{"compound": "Rh5Cu", "space_group": "P4/mmm", "system": "(110) surface, 5.7 Å film", "method": "DFT-HSE06", "computed VBM–CBM gap [eV]": 0.00}
{"compound": "AlIn₃N₄", "space_group": "No. 25", "system": "neutral aluminum vacancy defect, 32-atom cell", "method": "DFT-HSE06", "computed max. energy gap near E_F [eV]": 0.571, "computed HOMO-LUMO gap [eV]": 0.571, "net magnetic moment of the simulation cell (spin only) [μ_B]": 3, "largest atomic spin magnetic moment [μ_B]": 0.594}
{"compound": "MgLa2Au3Ga4", "space_group": "P-4m2", "system": "neutral Ga vacancy (site 2 of 3), 30-atom cell, from the pure elements", "method": "PET-OMat-S (machine-learned potential)", "E_f [eV]": 1.35}
{"compound": "Al₂Ga₃NP₄", "space_group": "No. 8", "method": "DFT-PBEsol", "minimum optical phonon frequency ω_min at the Γ point (imaginary modes negative) [1/cm]": 89.15}
{"compound": "PdPtMo", "space_group": "No. 44", "method": "EAM (force field)", "atomic volume [Å^3/atom]": 15.5}
{"compound": "(11-20) MnAgSe₂ surface", "space_group": "No. 160", "system": "7.3 Å film", "method": "DFT-r2SCAN", "remark": "not the ground state", "density of electronic states g(E) within roughly 0.2 eV on either side of the Fermi level [states/eV per atom]": 0.311, "spin polarization ratio near the Fermi energy [%]": 100, "largest atomic spin magnetic moment [μ_B]": 4.081}
{"compound": "Mo₂K₂O₇", "space_group": "No. 2", "system": "nitrogen replacing oxygen (site 3 of 7), 1 in 28", "method": "DFT-HSE06", "a-axis length [angstrom]": 7.052, "lattice parameter b [angstrom]": 7.298, "unit-cell edge length c [angstrom]": 7.671, "mean distance between the dopant and the closest atom [angstrom]": 1.801, "volume change per atom [%]": 0.329}
{"compound": "double perovskite NbAlSr₂O₆", "system": "platinum replacing niobium, 1 in 4", "method": "PBEsol+SOC", "remark": "doubtful", "net magnetic moment of the simulation cell (spin only) [μ_B]": 0.371, "largest atomic spin magnetic moment [μ_B]": 0.135, "maximum absolute local orbital moment [μ_B]": 0.241}
{"compound": "Ga₅CoRh₄", "space_group": "No. 123", "method": "PET-OMat-S (machine-learned potential)", "bulk modulus B [GPa]": 172}
{"compound": "SnSi₃C₂Ge₂", "space_group": "No. 42", "method": "DFT-HSE06", "remark": "doubtful: it includes the strain energy of another functional's geometry", "formation enthalpy [eV per atom]": 0.40}
{"compound": "Ga3SiSn4Bi4", "space_group": "Cm", "method": "MS-B86bl", "density of electronic states g(E) within roughly 0.4 eV on either side of the Fermi level [states/eV per atom]": 0.489}
{"compound": "(10-10) Zn₂Ni₆Ge surface", "space_group": "No. 189", "system": "5.9 Å film", "method": "DFT-PBEsol", "density of electronic states g(E) within roughly 0.2 eV on either side of the Fermi level [states/eV per atom]": 0.985}
{"compound": "MnTa2F12", "space_group": "P-1", "system": "sheet, 2 layers", "method": "r2SCAN+rVV10", "IP [eV]": 7.43}
{"compound": "TaNb4CN4", "space_group": "I4mm", "system": "(110) surface, 6.6 Å film", "method": "DFT-r2SCAN", "average distance from each atom to its closest neighbor [angstrom]": 2.121, "distance between the top and bottom atomic planes of the slab [angstrom]": 4.819, "shortest interatomic distance [angstrom]": 2.023}
{"compound": "Zn₂Au₂Ni", "system": "slab cut parallel to the (001) plane, about 11 Å thick (on the ordered crystal's own axes)", "method": "MS-B86bl", "computed VBM–CBM gap [eV]": 0.00}
{"compound": "Al₅Cu₂Ni₂Ru", "space_group": "No. 38", "method": "DFT-r2SCAN", "atomic volume [Å^3/atom]": 12.5}